Calculated properties

optB88-vdW run on monoclinic Sr2SnPbO6 [#12] finished: calculated energy band gap = 0.73 eV
PBEsol run on triclinic Li2AgTaSeS3 [#1] finished: volume per atom = 25.5 Å3/atom
DD-RSH-CAM run on orthorhombic Mg2SeTe [#31], Pm ordering, 50% unlike pairs (remark: doubtful: a label or description may not fit the structure that was computed) finished: calculated energy band gap = 3.27 eV
PBEsol run on orthorhombic Mg2ZnSnSe4 [#25] finished: density of electronic states g(E) within roughly 0.2 eV on either side of the Fermi level = 0.138 states/eV per atom
r2SCAN+D3(BJ) run on monoclinic Hf2ZrTiSe8 [#3], biaxial ε_∥ = -1.6%, (100) plane finished: E_strain = 6.283 meV/atom, ⟨σ_∥⟩ (tension positive) = -2.502 GPa
LAK run on orthorhombic CoNi3Si8 [#65] finished: density of electronic states g(E) within roughly 0.4 eV on either side of the Fermi level = 0.152 states/eV per atom
SevenNet-l3i5 (machine-learned potential) run on rhombohedral Zr2Fe3Ni [#166] (remark: not the ground state) finished: isotropic shear modulus μ (Hill approximation) = 59.83 GPa, isotropic Young's modulus in the Voigt–Reuss–Hill (VRH) scheme = 156.2 GPa, single-crystal elastic constant C11 = 224.0 GPa, single-crystal elastic constant C12 = 99.68 GPa, single-crystal elastic constant C13 = 85.11 GPa, single-crystal elastic constant C33 = 217.6 GPa
r2SCAN+rVV10 run on trigonal TaPtSe2Te2 [#164] finished: bulk elastic modulus = 40 GPa